First-principles data

Q: What does r2SCAN on HSE06 geometries give for the Sn–vacancy pair (V$_\text{Si}$–Sn$_\text{Si}$) in Si (charge -1, spin 1/2, about C2h symmetry, nucleus: Si with 4 Si at 2.35 to 2.36 Å, 3.9 Å from the atom with the most spin, mean of 4 alike) (remark: sensitive to the k-mesh; the isotropic part lacks core polarization)?
A: The Fermi-contact hyperfine coupling a for silicon-29 is -9.42 MHz and the b(²⁹Si) (A∥ = a + 2b) is -2.35 MHz.